Sm(SeO<sub>3</sub>)Cl [Pnma], native oxygen interstitial | r2SCAN with HSE06 band edges | 300 K emission peak width (FWHM) for capture of a CBM electron by the -1 charge state 0.83 eV